First-principles data

According to PET-MAD-S 1.6 (machine-learned potential), orthorhombic SnAuPd$_{4}$As$_{2}$ [Immm] has a bulk modulus of 121 GPa.
According to MACE-MPA-0 (machine-learned potential), monoclinic V$_{2}$NiCuO$_{7}$ [Cc] has a bulk modulus of 60 GPa.
At the r2SCAN+D3(BJ) level, monoclinic ScAsS$_{3}$ [P2$_{1}$/m] shows a bulk modulus of 37 GPa.
At the PET-OMat-S (machine-learned potential) level, hexagonal GaNiTa [P$\bar{6}$m2] shows a bulk modulus of 176 GPa.
According to DFT (PBEsol), hexagonal GaZnBa [P6$_{3}$/mmc] has a bulk modulus of 38 GPa.
At the PET-OMat-S+D3(BJ) (machine-learned potential) level, triclinic C$_{14}$N$_{2}$H$_{6}$SeS [P1] shows a bulk modulus of 35 GPa.
According to MACE-MPA-0 (machine-learned potential), trigonal TiMn$_{2}$AgLiSe$_{6}$ [P312] has a bulk modulus of 47 GPa.
According to PET-OMat-S (machine-learned potential), triclinic AgMg$_{3}$Ca$_{4}$Sr$_{4}$ [P1] has a bulk modulus of 18 GPa.